DFT results

With HSE06 on r2SCAN+rVV10 geometries, we obtain for a free-standing HfO2 slab (parent phase: polar orthorhombic Pca21, orientation: (110), cation layers: 8) (unpassivated film, in-plane lattice biaxially strained by +3%, c is the polar axis) (remark: not checked against measurements) a surface energy γ (mean of both faces, relative to the equally strained crystal) of 1.5 J/m2, a ΔE vs. unstrained bulk m-phase (P21/c) of 600.2 meV per cation, an excess energy of the equally strained parent bulk over the zero-strain bulk monoclinic polymorph (P21/c) of 144.5 meV per cation and a magnitude of the vacuum-level offset between the two faces of 0.00 eV.
With r2SCAN on r2SCAN+rVV10 geometries, we obtain for a free-standing Hf0.5Zr0.5O2 slab (parent phase: polar orthorhombic Pca21, orientation: (111), cation layers: 5) ([001] polar axis, Hf and Zr on alternating atomic planes, adsorption of 4 H2O per face plus transfer of 1 H⁺ from the positive to the negative face in each 45 Å² cell) (remark: not checked against measurements) a surface energy γ (mean of both faces, relative to the crystal and free H2O at 0 K) of -0.3 J/m2, an energy with respect to the bulk monoclinic (P21/c) phase and isolated H2O at 0 K of -36.5 meV per cation, a bulk energy difference ΔE, parent phase minus monoclinic (P21/c) phase of 54.6 meV per cation and a ΔE per cell for H2O uptake by the bare film (ΔE < 0 is favorable) of -9.831 eV.